formula & space group & method & remark & net magnetization [μB per atom] \\
\hline
BiBr2F & Immm & optB86b-vdW & - & 0.00 \\
K5Sn2Bi2H3 & P3m1 & rev-vdW-DF2 & - & 0.00 \\
In2Si2O7 & C2/m & r2SCAN+rVV10 & - & 0.00 \\
Na5TaSi2O9 & P4mm & r2SCAN meta-GGA & - & 0.00 \\
MgCoGe & P4/nmm & r2SCAN+rVV10 & the magnetic order is undecided & 0.00 \\
Li3LuF6 & C2 & r2SCAN+rVV10 & - & 0.00 \\
KAlH4 & I41/a & r2SCAN+rVV10 & - & 0.00 \\
NaBaFeH7 & C2221 & r2SCAN meta-GGA & - & 0.00 \\
LiTlSnTe2 & P4/nmm & DFT (PBE) & - & 0.00 \\
LiCaCu4 & P-6m2 & DFT (PBE) & - & 0.00 \\
MgZr3Fe8 & R3m & r2SCAN meta-GGA & - & 1.20 \\
CaHfH4 & R-3m & r2SCAN meta-GGA & - & 0.00 \\